Simulation summary

[r²SCAN+rVV10 with PBEsol's Born charges and ε∞] superlattice of alternating (001) layers of anatase TiO2 and SiO2, (2,1) stacking, σ = 0, space group C2/c, a ≤ b in the ideal anatase cell, single domain, 0 K, clamped (fixed-strain) response (remark: this method missed its lab check): mean out-of-plane relative permittivity over a field sweep of ±1 MV cm⁻¹ = 13.0, P(1 MV/cm) − P(0) normal to the layers = 1.06 μC/cm2, Wst (1 MV/cm, E ⊥ layers) = 0.53 J/cm³
[PBEsol] perovskite SrZrO3 with 2 Sc for Zr and 1 O vacancy in 8 formula units, lowest arrangement found, stress-free, space group Pm, pseudocubic axes a ≤ b ≤ c, single domain at 0 K and fixed strain (remark: not checked against measurements; the cell is polar, so this may be a frozen ferroelectric's response): a-axis large-signal dielectric constant κ for a ±1 MV/cm field swing = 34.8, Pa(1 MV/cm) − Pa(0) = 3.00 μC/cm2, energy stored per unit volume at 1 MV/cm in the a direction = 1.49 J/cm³
[r²SCAN+rVV10 with PBEsol's Born charges and ε∞] Nb-alloyed KTaO3 perovskite with 2 Nb on the Ta sublattice per 8 formula units, a single quasirandom cell relaxed at zero stress, Cm, a ≤ b ≤ c in the pseudocubic frame, one domain at 0 K, clamped strain (remark: this method missed its lab check; functionals disagree on how polar it is; seems to include a switch that may be irreversible; the cell is polar, so this may be a frozen ferroelectric's response; the soft mode is very sensitive to the pseudopotentials): large-signal permittivity along b over ±1 MV/cm = 184, ΔPb at 1 MV/cm (stiffer polarity) = 9.61 μC/cm2, energy-storage density W at E = 1 MV/cm (E ∥ b, stiffer polarity) = 3.80 J/cm³, induced polarization ΔP at E = 1 MV/cm in the more polarizable sense of b = 22.82 μC/cm2, dielectric energy density at 1 MV/cm applied in the more easily polarised sense of the b axis = 3.71 J/cm³
[PBEsol] (Gd + F)-doped rutile TiO2 (16-f.u. cell, 1 Ti replaced with Gd, 1 O replaced with F), lowest-energy ordering found, stress-free Cm structure, ideal rutile setting with a ≤ b, clamped single-domain response at 0 K (remark: the same calculation in r2SCAN+rVV10 missed its lab check; the rutile cell can't hold a distortion that may lower it; the cell is polar, so this may be a frozen ferroelectric's response; undoped rutile TiO2 comes out much too soft): ΔD/(ε0 ΔE) along c between E = ±1 MV/cm = 252, change in c-axis polarization from 0 to 1 MV/cm = 22.24 μC/cm2, energy storage density at 1 MV/cm along c = 10.90 J/cm³
[PBEsol] perovskite SrZrO3:K with 2 K on Sr sites and 1 O vacancy in a 8-formula-unit supercell, stress-free Pm cell, most stable ordering found, pseudocubic frame with a ≤ b ≤ c, single-domain state at 0 K, strain held fixed (remark: not checked against measurements; the cell is polar, so this may be a frozen ferroelectric's response): a-axis large-signal dielectric constant κ for a ±1 MV/cm field swing = 37.4, field-induced polarization along a at 1 MV/cm (stiffer sense) = 3.12 μC/cm2, energy-storage density W at E = 1 MV/cm (E ∥ a, stiffer sense) = 1.55 J/cm³, induced dipole moment per unit volume along a at 1 MV/cm (softer bias polarity) = 3.32 μC/cm2, a-axis stored energy density U at 1 MV/cm for the softer polarity = 1.69 J/cm³
[r²SCAN+rVV10 with PBEsol's Born charges and ε∞] (K,Ta)-substituted perovskite BaTiO3 with 1 K_Ba and 1 Ta_Ti in a 8-f.u. cell, a single quasirandom cell relaxed at zero stress, Cm, a ≤ b ≤ c in the pseudocubic frame, one domain at 0 K, clamped strain (remark: this method missed its lab check; the cell is polar, so this may be a frozen ferroelectric's response): large-signal permittivity along b over ±1 MV/cm = 56.1, ΔPb at 1 MV/cm (stiffer polarity) = 4.08 μC/cm2, energy-storage density W at E = 1 MV/cm (E ∥ b, stiffer polarity) = 1.94 J/cm³, induced polarization ΔP at E = 1 MV/cm in the more polarizable sense of b = 5.68 μC/cm2, dielectric energy density at 1 MV/cm applied in the more easily polarised sense of the b axis = 3.05 J/cm³
[LDA] Ba-doped rock-salt SrO (4 Ba replacing Sr in 16 formula units), one stress-free quasi-random supercell, space group: P1, pseudocubic axes: a ≤ b ≤ c, single domain, temperature: 0 K, strain: fixed (remark: not checked against measurements): a-axis large-signal dielectric constant κ for a ±1 MV/cm field swing = 31.7, Pa(1 MV/cm) − Pa(0) = 2.72 μC/cm2, energy stored per unit volume at 1 MV/cm in the a direction = 1.35 J/cm³